{"compound": "IrH(CO)3* on Al/Ir-terminated IrAl(110)", "method": "rev-vdW-DF2", "remark": "some starts fell apart, so it may be short-lived", "shortest Ir-Al distance (adsorbate Ir, surface Al) [Å]": 2.56, "shortest adsorbate-surface Ir-Ir bond length [Å]": 2.85, "shortest C-Ir distance (adsorbate C, surface Ir) [Å]": 2.06, "shortest H-Ir distance (adsorbate H, surface Ir) [Å]": 1.73, "max. Ir-C bond length (adsorbate) [Å]": 2.06, "max. C-O bond length (adsorbate) [Å]": 1.18}